Within r2SCAN, ordered W0.5Mo0.5O3 (P4/mmm) (P4/mmm ordering, 33% unlike pairs) is found to have a volume per atom of 14 Å³/atom.